At the HSE06+D3(BJ) + transition-state theory with a kT/h prefactor level, a regular O atom near the interface of amorphous Al2O3 on SnO(001) (3.8 Å into the amorphous Al2O3 from interface 2, total charge +1, reaction: O-H → H on another O, sought towards the channel's middle) (remark: one path at one site in one model; an end point may not be fully relaxed; the path dips below its end; not checked against measurements) shows a log10 k_−1 (k_−1 in s⁻¹, reverse step, ZPE-corrected) at 125 °C of 0.1 and a log10 k_−1 (k_−1 in s⁻¹, reverse step, ZPE-corrected) at 400 °C of 5.6.
At the LC-ωPBE + transition-state theory with a kT/h prefactor level, a Si dangling bond (backed by two Si and one Ge, a model of the Pb1 centre) near the interface of SiO2 on Si0.5Ge0.5(001) strained to Si (1.0 Å into the Si0.5Ge0.5 from interface 1, total charge 0, reaction: Si• + H2O → Si-OH + H) (remark: one path at one site in one model; the bonds that change differ from those named; the released atom ends up bonded, not free; an end point may not be fully relaxed; the products have a lower arrangement; the end differs between HSE06 and r2SCAN; not checked against measurements) shows a log10 k_−1 (k_−1 in s⁻¹, reverse step, ZPE-corrected) at 125 °C of -2.9 and a log10 k_−1 (k_−1 in s⁻¹, reverse step, ZPE-corrected) at 400 °C of 3.8.
At the HSE06 + transition-state theory with a kT/h prefactor level, a Si dangling bond (backed by two O and one Si) near the interface of SiO2 on Si(110) (1.4 Å into the amorphous SiO2 from interface 1, total charge 0, reaction: among the atoms of Si• + H2S, a step that breaks S-H and forms Si-H) (remark: one path at one site in one model; a more direct path may be much lower; the products have a lower arrangement; not checked against measurements) shows a log10 k_−1 (k_−1 in s⁻¹, reverse step, ZPE-corrected) at 125 °C of 9.7 and a log10 k_−1 (k_−1 in s⁻¹, reverse step, ZPE-corrected) at 400 °C of 11.3.
At the HSE06 + transition-state theory with a kT/h prefactor level, a Si dangling bond (backed by two N and one O) near the interface of SiO2 on Si3N4 (0.7 Å into the amorphous Si3N4 from interface 2, total charge +1, reaction: Si-H → bare Si + H on a nearby anion) (remark: one path at one site in one model; not checked against measurements) shows a log10 k_−1 (k_−1 in s⁻¹, reverse step, ZPE-corrected) at 125 °C of -16.0 and a log10 k_−1 (k_−1 in s⁻¹, reverse step, ZPE-corrected) at 400 °C of -3.9.